Computed values

HfVS2Te2 (P-6m2, hexagonal) | r2SCAN+rVV10+SOC | average DOS within approximately ±0.2 eV of the Fermi level: 0.342 states/eV per atom | highest spin moment of any atom: 1.270 μ_B | maximum absolute local orbital moment: 0.004 μ_B
Ca4As2ClI (R-3m, rhombohedral) | PET-OMat-S (machine-learned potential) | bulk elastic modulus: 30 GPa
Ca2LaY (P4mm, tetragonal) | DFT (PBEsol) | lowest Γ-point phonon frequency excluding acoustic modes (imaginary reported as negative): 75.97 cm⁻¹ | ρph(300 K) in the ab plane: 111.5 micro-ohm cm | phonon resistivity ρph parallel to c at room temperature: 89.99 micro-ohm cm | EPC constant λ: 1.013 | electronic mean free path ℓ at room temperature: 2.934 nm
HgGa4P4Te (R3m, rhombohedral), (0001) plane strained biaxially by -3.6% | DFT-LDA | average DOS within approximately ±0.2 eV of the Fermi level: 0.161 states/eV per atom | strain-induced change in total energy: 25.24 meV per atom | half-trace of the in-plane stress tensor (compression negative): -5.162 GPa
Cu2CdSiS2Te2 (C2, monoclinic) | DFT (PBEsol) | orientationally averaged effective hole mass (harmonic average): 0.217 m₀ | polycrystalline shear modulus in the Voigt-Reuss-Hill approximation: 26.09 GPa | VRH Young's modulus: 69.46 GPa | ν_VRH: 0.331 | polycrystalline longitudinal sound velocity: 4.380 km/s
NbPt (P2/m, monoclinic) | HSE06 hybrid DFT | V/N: 16.0 A^3/atom
KInS (P21/m, monoclinic), (001) plane strained biaxially by +3% | DFT (PBEsol) | V/N: 30.0 A^3/atom
Sb4S3SeTe2 (R3m, rhombohedral) | r2SCAN+D3(BJ) (remark: without LO-TO splitting) | ω_max(Γ): 254 cm⁻¹
PdAlSb (F-43m) | DFT (PBEsol) | E_form: -0.46 eV per atom
SiO2 (C2, monoclinic), (010) plane strained biaxially by -1.6% | SevenNet-0+D3(BJ) (machine-learned potential) | lowest Γ-point phonon frequency excluding acoustic modes (imaginary reported as negative): 35.56 cm⁻¹
RuIn3 (P42/mnm, tetragonal), strained +2.4% in shear between [001] and [110] | r2SCAN meta-GGA (remark: without LO-TO splitting) | ω_max(Γ): 246 cm⁻¹
TiTeH2 (R-3m) | PBEsol+DMFT | calculated electronic band gap: 0.00 eV